Computed values

* Heusler Ru2HfSn (space group Fm-3m): PBE0 V/N 16.3 A^3/atom